Simulation summary

tetragonal Ti4CoNi8Al3 intermetallic (space group #123), under 8 GPa / r2SCAN meta-GGA / electronic DOS in a window of about ±0.4 eV centered on the Fermi energy 0.737 states/eV per atom / near-EF spin polarization -1.97 % / highest spin moment of any atom 2.004 μ_B
Ag6BiSbTe4Se4 (space group P1) / MVS / electronic DOS in a window of about ±0.4 eV centered on the Fermi energy 0.295 states/eV per atom
tetragonal CrGaAl2 intermetallic (space group #139) / PBEsol+SOC / electronic DOS in a window of about ±0.4 eV centered on the Fermi energy 0.361 states/eV per atom / highest spin moment of any atom 1.625 μ_B / largest single-atom μ_orb (magnitude) 0.011 μ_B
VPt3Se6Te2 (space group P3m1), -1% uniaxial strain along [11-20] / SCAN+rVV10 (remark: doubtful: the cells may differ in a second way, such as a distortion that only some of them made, so their differences needn't come from the stated change) / electronic DOS in a window of about ±0.4 eV centered on the Fermi energy 0.289 states/eV per atom
triclinic MnPd4 intermetallic (space group #2), +0.5% uniaxial deformation along [010] / DFT (PBEsol) / electronic DOS in a window of about ±0.4 eV centered on the Fermi energy 1.088 states/eV per atom / highest spin moment of any atom 3.813 μ_B / ΔE vs. the undeformed cell 0.195 meV atom⁻¹ / uniaxial stress (tension positive) 0.878 GPa
TiWS2Se2 (space group P-3m1), on the lattice of NbWS2Se2 / rVV10 / electronic DOS in a window of about ±0.4 eV centered on the Fermi energy 0.306 states/eV per atom / Hill shear modulus 24.52 GPa / Young's modulus (Voigt–Reuss–Hill average) 62.80 GPa / second-order elastic constant C11 157.6 GPa / second-order elastic constant C12 48.85 GPa / second-order elastic constant C13 10.77 GPa
triclinic Pd2Au8InSn intermetallic (space group #2), -2.25% equibiaxial strain in (001) / DFT (PBEsol) / electronic DOS in a window of about ±0.4 eV centered on the Fermi energy 0.329 states/eV per atom / average in-plane normal stress (+ tensile, − compressive) -2.445 GPa
orthorhombic SrLa3Mg4 intermetallic (space group #65) / DFT-LDA / electronic DOS in a window of about ±0.4 eV centered on the Fermi energy 1.065 states/eV per atom
orthorhombic cobalt nickel silicide (Co2Ni3Si10) (space group #71) / DFT (PBEsol) / electronic DOS in a window of about ±0.4 eV centered on the Fermi energy 0.178 states/eV per atom
orthorhombic Sc8In2AlGa intermetallic (space group #44), +1.5% equibiaxial strain in (100) / r2SCAN meta-GGA / electronic DOS in a window of about ±0.4 eV centered on the Fermi energy 1.077 states/eV per atom / ΔE vs. the undeformed cell 4.020 meV atom⁻¹ / average in-plane normal stress (+ tensile, − compressive) 1.838 GPa
tetragonal WMnFeGa intermetallic (space group #111) / AM05 / electronic DOS in a window of about ±0.4 eV centered on the Fermi energy 0.555 states/eV per atom / total-energy difference E − E(ordered F-43m) 32.97 meV atom⁻¹
orthorhombic manganese iron carbide (Mn5FeC2) (space group #31) / r2SCAN meta-GGA / electronic DOS in a window of about ±0.4 eV centered on the Fermi energy 1.118 states/eV per atom
orthorhombic nickel selenide (NiSe2) (space group #61), fixed PdSe2 cell / DFT-LDA / electronic DOS in a window of about ±0.4 eV centered on the Fermi energy 0.718 states/eV per atom
monoclinic silver tin bismuth telluride (Ag2SnBiTe4) (space group #10) / DFT (PBEsol) / electronic DOS in a window of about ±0.4 eV centered on the Fermi energy 0.319 states/eV per atom
tetragonal CdMgRh8Si2Zn4 (space group #139) / r2SCAN meta-GGA / electronic DOS in a window of about ±0.4 eV centered on the Fermi energy 0.313 states/eV per atom / Hill shear modulus 89.62 GPa / Young's modulus (Voigt–Reuss–Hill average) 232.7 GPa / second-order elastic constant C11 306.2 GPa / second-order elastic constant C12 145.7 GPa / second-order elastic constant C13 142.1 GPa
monoclinic Fe2Ir3 intermetallic (space group #12), up-up-down spin configuration / DFT (PBEsol) / electronic DOS in a window of about ±0.4 eV centered on the Fermi energy 1.141 states/eV per atom / near-EF spin polarization -5.49 % / highest spin moment of any atom 2.389 μ_B / ΔE vs. the FM-start solution -21.56 meV per Fe atom